Simulation summary

[r2SCAN] wurtzite GaN (space group P63mc), Li on Ga's site next to Sn on Ga's site, charge -1, Cs symmetry: mean distance from Li to 4 N neighbours (for the defect's Li) = 2.017 Å, net spin moment = 0 μB